{"formula": "Lu3CsAs2Se2", "sg": "R-3m, #166", "case": "gap: HSE06, wavelength: 800, thickness: 500", "xc": "an independent-particle absorption spectrum (r2SCAN+rVV10, shifted to HSE06's gap)", "calculated height of the onset of absorption above the band gap [eV]": 1.38, "spread of the onset of absorption between polarisations [eV]": 0.12, "absorption coefficient at 800 nm [per μm]": 0.00, "limiting solar efficiency of a film 500 nm thick [%]": 3.6, "refractive index at 800 nm": 3.31, "birefringence at 800 nm": 0.265}
{"formula": "RaPtI6", "sg": "C2/c", "case": "gap: HSE06, wavelength: 589, thickness: 500", "xc": "an independent-particle absorption spectrum (r2SCAN+rVV10, shifted to HSE06's gap)", "calculated height of the onset of absorption above the band gap [eV]": 0.40, "spread of the onset of absorption between polarisations [eV]": 0.20, "absorption coefficient at 589 nm [per μm]": 21.68, "limiting solar efficiency of a film 500 nm thick [%]": 21.5, "refractive index at 589 nm": 3.91, "birefringence at 589 nm": 0.992}
{"formula": "alpha-Sb2Te3", "case": "gap: HSE06, wavelength: 589, thickness: 500", "observed": "refractive index = 9 (trigonal)", "xc": "an independent-particle absorption spectrum (r2SCAN+D4, shifted to HSE06's gap)", "calculated height of the onset of absorption above the band gap [eV]": 0.15, "spread of the onset of absorption between polarisations [eV]": 0.03, "absorption coefficient at 589 nm [per μm]": 116.67, "limiting solar efficiency of a film 500 nm thick [%]": 13.0, "refractive index at 589 nm": 5.81, "birefringence at 589 nm": 2.386}
{"formula": "Ca4Cd2AsP3", "sg": "Cm", "case": "gap: HSE06, wavelength: 589, thickness: 500", "xc": "an independent-particle absorption spectrum (r2SCAN, shifted to HSE06's gap)", "calculated height of the onset of absorption above the band gap [eV]": 0.22, "spread of the onset of absorption between polarisations [eV]": 0.11, "absorption coefficient at 589 nm [per μm]": 0.68, "limiting solar efficiency of a film 500 nm thick [%]": 18.5}
{"formula": "InNaCs2H6", "sg": "R-3m, #166", "case": "gap: G0W0, wavelength: 589, thickness: 500", "xc": "an independent-particle absorption spectrum (r2SCAN, shifted to G0W0's gap)", "calculated height of the onset of absorption above the band gap [eV]": 1.32, "refractive index at 589 nm": 1.82, "birefringence at 589 nm": 0.003}
{"formula": "BaCdAu2C6N6", "sg": "P1, #1", "case": "gap: HSE06, wavelength: 589, thickness: 500", "xc": "an independent-particle absorption spectrum (r2SCAN, shifted to HSE06's gap)", "calculated height of the onset of absorption above the band gap [eV]": 1.16, "spread of the onset of absorption between polarisations [eV]": 1.50, "absorption coefficient at 589 nm [per μm]": 0.00, "limiting solar efficiency of a film 500 nm thick [%]": 1.2, "refractive index at 589 nm": 1.89, "birefringence at 589 nm": 0.235}
{"formula": "LiB3O5", "sg": "Pna21, #33", "case": "gap: HSE06, wavelength: 589, thickness: 500", "observed": "LiB3O5 (orthorhombic, Pna21): refractive index = 1.565 (single crystal, at 1064 nm, least principal value), size of the birefringence = 0.046 (single crystal, at 532 nm)", "xc": "an independent-particle absorption spectrum (r2SCAN, shifted to HSE06's gap)", "calculated height of the onset of absorption above the band gap [eV]": 0.85, "refractive index at 589 nm": 1.66, "birefringence at 589 nm": 0.005}
{"formula": "LiH6AsO6", "sg": "P3, #143", "case": "gap: HSE06, wavelength: 589, thickness: 500", "xc": "an independent-particle absorption spectrum (r2SCAN+rVV10, shifted to HSE06's gap)", "calculated height of the onset of absorption above the band gap [eV]": 0.47, "spread of the onset of absorption between polarisations [eV]": 0.14, "absorption coefficient at 589 nm [per μm]": 0.00, "limiting solar efficiency of a film 500 nm thick [%]": 0.0, "refractive index at 589 nm": 1.67, "birefringence at 589 nm": 0.025}
{"formula": "CoLiCs2Cl6", "sg": "P-3m1, #164", "case": "gap: HSE06, wavelength: 589, thickness: 500", "xc": "an independent-particle absorption spectrum (r2SCAN+rVV10, shifted to HSE06's gap)", "calculated height of the onset of absorption above the band gap [eV]": 0.25, "refractive index at 589 nm": 1.84, "birefringence at 589 nm": 0.001}
{"formula": "CaSrF4", "sg": "R-3m, #166", "case": "gap: HSE06, wavelength: 589, thickness: 500", "xc": "an independent-particle absorption spectrum (r2SCAN, shifted to HSE06's gap)", "calculated height of the onset of absorption above the band gap [eV]": 0.21, "spread of the onset of absorption between polarisations [eV]": 0.09, "absorption coefficient at 589 nm [per μm]": 0.00, "limiting solar efficiency of a film 500 nm thick [%]": 0.0, "refractive index at 589 nm": 1.47, "birefringence at 589 nm": 0.002}
{"formula": "BiO2", "sg": "C2/c, #15", "case": "gap: HSE06, wavelength: 589, thickness: 500", "xc": "an independent-particle absorption spectrum (r2SCAN, shifted to HSE06's gap)", "calculated height of the onset of absorption above the band gap [eV]": 0.22, "spread of the onset of absorption between polarisations [eV]": 0.40, "absorption coefficient at 589 nm [per μm]": 0.00, "limiting solar efficiency of a film 500 nm thick [%]": 15.3, "refractive index at 589 nm": 2.76, "birefringence at 589 nm": 0.189}
{"formula": "Mn5Sr5O13", "sg": "P4/m, #83", "case": "gap: own, wavelength: 589, thickness: 500", "xc": "r2SCAN+U", "calculated height of the onset of absorption above the band gap [eV]": 0.04, "calculated Kane energy of the transition across the least direct gap [eV]": 0.28, "refractive index at 589 nm": 2.30, "birefringence at 589 nm": 1.024}
{"formula": "CsLuHf2O6", "sg": "Immm", "case": "gap: HSE06, wavelength: 589, thickness: 500", "xc": "an independent-particle absorption spectrum (r2SCAN+rVV10, shifted to HSE06's gap)", "calculated height of the onset of absorption above the band gap [eV]": 0.27, "spread of the onset of absorption between polarisations [eV]": 0.47, "absorption coefficient at 589 nm [per μm]": 0.00, "limiting solar efficiency of a film 500 nm thick [%]": 0.0, "refractive index at 589 nm": 1.84, "birefringence at 589 nm": 0.092}
{"formula": "Lu2SbSe3I3", "sg": "Cm, #8", "case": "gap: HSE06, wavelength: 589, thickness: 500", "xc": "an independent-particle absorption spectrum (r2SCAN, shifted to HSE06's gap)", "calculated height of the onset of absorption above the band gap [eV]": 0.20, "spread of the onset of absorption between polarisations [eV]": 0.12, "absorption coefficient at 589 nm [per μm]": 0.00, "limiting solar efficiency of a film 500 nm thick [%]": 6.8, "refractive index at 589 nm": 2.93, "birefringence at 589 nm": 0.207}
{"formula": "Na2Si2S5", "sg": "Cmcm, #63", "case": "gap: HSE06, wavelength: 589, thickness: 500", "xc": "an independent-particle absorption spectrum (r2SCAN, shifted to HSE06's gap)", "calculated height of the onset of absorption above the band gap [eV]": 0.20, "refractive index at 589 nm": 2.10, "birefringence at 589 nm": 0.028}
{"formula": "Th2K5F13", "sg": "Amm2, #38", "case": "gap: HSE06, wavelength: 589, thickness: 500", "xc": "an independent-particle absorption spectrum (r2SCAN, shifted to HSE06's gap)", "calculated height of the onset of absorption above the band gap [eV]": 0.05, "refractive index at 589 nm": 1.49, "birefringence at 589 nm": 0.003}
{"formula": "matlockite-type BiOI", "case": "gap: HSE06, wavelength: 589, thickness: 500", "xc": "an independent-particle absorption spectrum (r2SCAN+rVV10, shifted to HSE06's gap)", "calculated height of the onset of absorption above the band gap [eV]": 0.52, "spread of the onset of absorption between polarisations [eV]": 0.37, "absorption coefficient at 589 nm [per μm]": 0.00, "limiting solar efficiency of a film 500 nm thick [%]": 5.7, "refractive index at 589 nm": 2.85, "birefringence at 589 nm": 0.292}
{"formula": "NaAgN2O4", "sg": "Fdd2, #43", "case": "gap: HSE06, wavelength: 589, thickness: 500", "xc": "an independent-particle absorption spectrum (r2SCAN, shifted to HSE06's gap)", "calculated height of the onset of absorption above the band gap [eV]": 0.15, "spread of the onset of absorption between polarisations [eV]": 0.04, "absorption coefficient at 589 nm [per μm]": 0.00, "limiting solar efficiency of a film 500 nm thick [%]": 0.1, "refractive index at 589 nm": 1.76, "birefringence at 589 nm": 0.445}
{"formula": "BiMg2K2Sb", "sg": "P4/nmm, #129", "case": "gap: HSE06, wavelength: 589, thickness: 500", "xc": "an independent-particle absorption spectrum (r2SCAN, shifted to HSE06's gap)", "calculated height of the onset of absorption above the band gap [eV]": 0.14, "spread of the onset of absorption between polarisations [eV]": 0.58, "absorption coefficient at 589 nm [per μm]": 5.01, "limiting solar efficiency of a film 500 nm thick [%]": 28.7, "refractive index at 589 nm": 3.40, "birefringence at 589 nm": 0.007}
{"formula": "RhTe6Cl3", "sg": "R-3c, #167", "case": "gap: HSE06, wavelength: 589, thickness: 500", "xc": "an independent-particle absorption spectrum (r2SCAN+rVV10, shifted to HSE06's gap)", "calculated height of the onset of absorption above the band gap [eV]": 0.15, "spread of the onset of absorption between polarisations [eV]": 0.00, "absorption coefficient at 589 nm [per μm]": 5.62, "limiting solar efficiency of a film 500 nm thick [%]": 23.4, "refractive index at 589 nm": 4.19, "birefringence at 589 nm": 0.368}
{"formula": "KAs4O6(N3)", "sg": "P6/mmm", "case": "gap: HSE06, wavelength: 589, thickness: 500", "xc": "an independent-particle absorption spectrum (r2SCAN+rVV10, shifted to HSE06's gap)", "calculated height of the onset of absorption above the band gap [eV]": 0.28, "spread of the onset of absorption between polarisations [eV]": 1.00, "absorption coefficient at 589 nm [per μm]": 0.00, "limiting solar efficiency of a film 500 nm thick [%]": 0.0, "refractive index at 589 nm": 1.95, "birefringence at 589 nm": 0.149}
{"formula": "BiCdS2Cl", "sg": "Pnma", "case": "gap: own, wavelength: 494, thickness: 500", "xc": "r2SCAN+rVV10", "calculated height of the onset of absorption above the band gap [eV]": 0.27, "calculated Kane energy of the transition across the least direct gap [eV]": 0.00, "refractive index at 494 nm": 3.47, "birefringence at 494 nm": 0.539}
{"formula": "TaCsB2O6", "sg": "Cc, #9", "case": "gap: HSE06, wavelength: 589, thickness: 500", "xc": "an independent-particle absorption spectrum (r2SCAN+rVV10, shifted to HSE06's gap)", "calculated height of the onset of absorption above the band gap [eV]": 0.38, "spread of the onset of absorption between polarisations [eV]": 0.23, "absorption coefficient at 589 nm [per μm]": 0.00, "limiting solar efficiency of a film 500 nm thick [%]": 0.0, "refractive index at 589 nm": 1.81, "birefringence at 589 nm": 0.034}
{"formula": "scacchite (MnCl2)", "sg": "R-3m, #166", "case": "gap: HSE06, wavelength: 589, thickness: 500", "observed": "refractive index = 1.622 (scacchite, at 589 nm, along c)", "xc": "an independent-particle absorption spectrum (r2SCAN+U+rVV10, shifted to HSE06's gap)", "calculated height of the onset of absorption above the band gap [eV]": 1.12, "spread of the onset of absorption between polarisations [eV]": 0.46, "absorption coefficient at 589 nm [per μm]": 0.00, "limiting solar efficiency of a film 500 nm thick [%]": 0.0, "refractive index at 589 nm": 1.85, "birefringence at 589 nm": 0.050}